With HSE06, on the structure from r²SCAN, we obtain for Si2O(O2)3 in R-3m a high-frequency dielectric constant (HSE06) of 1.98. Calculations on Co7Ge(110) surface in Fm-3m, cubic with r2SCAN yield a vacuum work function of 4.5 eV. Calculations on AlN8Si2Ti4 in P6_3mc, hexagonal with r2SCAN yield an average volume per atom of 10 Å3/atom. With HSE06, we obtain for Ge2K5Se5 in P-1, triclinic a calculated Eg (direct) of 2.07 eV and a calculated band-gap energy (incl. SOC) of 2.04 eV. Calculations on HgPd(10-10) surface in P6_3/mmc, hexagonal with r2SCAN yield a vacuum work function of 4.6 eV. Calculations on Lu2MoO6 in C2/c, monoclinic with HSE06 yield a calculated bandgap energy of 3.2 eV. With PBEsol, we obtain for GeInTe2 in P4/mmm, tetragonal a bulk modulus B of 51 GPa. With r²SCAN, with independent particles, we obtain for Ru3Sc2Zr in P-3m1, trigonal (gap: HSE06, wavelength: 365, period: 100, width: 30, height: 120) a film refractive index at 365 nm of 3.79 and a thin-film extinction coefficient (k) at λ = 365 nm of 2.55. With r2SCAN, we obtain for BaNb7O9 in P4/mmm, tetragonal a bulk modulus B of 216 GPa. With Boltzmann equation in r²SCAN+U, we obtain for O4RhV in Cmcm, orthorhombic (temperature: 300, grain: 50) an average lattice thermal conductivity at room temperature from the Boltzmann transport equation with r2SCAN+U of 34.14 W m⁻¹ K⁻¹, a r2SCAN+U BTE phonon thermal conductivity κph in the direction of poorest heat conduction at room temperature of 29.12 W m⁻¹ K⁻¹, a ratio of maximum to minimum directional lattice thermal conductivity at room temperature from the Boltzmann transport equation with r2SCAN+U of 1.48, a mean phonon Γ/ω at room temperature (r2SCAN+U BTE) of 0.70 %, a wave-like tunneling fraction of the lattice thermal conductivity at room temperature from the Boltzmann transport equation with r2SCAN+U of 0.54 % and an average lattice thermal conductivity at room temperature for a grain size of 50 nm (r2SCAN+U) of 11.3 W m⁻¹ K⁻¹. Calculations on TaNb3O6 in R-3 (temperature: 300, grain: 50, mass of: Nb, mass: 181.0) with Boltzmann equation in r²SCAN, with Nb's mass set to 181 yield an average lattice thermal conductivity at room temperature for a grain size of 50 nm (BTE, r2SCAN, atomic mass of one element modified) of 4.52 W m⁻¹ K⁻¹. With r2SCAN, we obtain for rhombohedral perovskite LaNiO3 a shear modulus G of 80 GPa and a Young's modulus of 210 GPa. Calculations on Ba2BiCdO6 in Fm-3m with r²SCAN+rVV10, from the Fermi surface yield an average plasma frequency of 2.85 eV. With r2SCAN, we obtain for B6CaCoFe(110) surface in Imm2, orthorhombic a surface energy γ of 2.1 J/m². Calculations on AlB2MoW in Cmcm, orthorhombic with r2SCAN yield a bulk modulus B of 262 GPa. With r2SCAN, we obtain for AlB2Ru3 in Pmm2, orthorhombic a shear modulus G of 154 GPa and a Young's modulus of 389 GPa.